Task: estimate the r2SCAN result for B interstitial migration in tetragonal NbAl3 in #139 (remark: not checked against measurements).
Answer: migration energy for three-dimensional diffusion excluding zero-point energy 2.43 eV and E_m (3D diffusion, with ZPE) 2.38 eV

Task: estimate the r2SCAN result for P migration by the interstitial mechanism in RhAl in Pm-3m (remark: not checked against measurements; the small cell strains the interstitial, raising its energy; the small cell strains the saddle, raising its energy).
Answer: migration energy for three-dimensional diffusion excluding zero-point energy 0.59 eV and E_m (3D diffusion, with ZPE) 0.57 eV

Q: What does PBEsol on rescaled r2SCAN geometries give for He interstitial migration in tetragonal TiAl3 in #139 (remark: not checked against measurements)?
A: The migration energy for three-dimensional diffusion excluding zero-point energy is 0.89 eV and the 3D diffusion barrier with r2SCAN zero-point correction is 0.83 eV.